Computed values

An O atom (bonded to 1 In, 1 Ga and 2 Zn; 3.66 Å from the defect) at an O vacancy (charge 0; the missing O was bonded to 1 In and 2 Zn; nearest metals Zn at 1.4 Å, In at 1.7 Å, Zn at 1.8 Å, In at 3.2 Å and Zn at 3.5 Å) in amorphous InGaZnO4 cooled from the melt at 270 K/ps was studied in HSE06 on r2SCAN geometries (remark: such values missed their lab check; a learned potential made the glass; the structure isn't a minimum in HSE06), where its NQCC C_Q for ¹⁷O equals -2.98 MHz.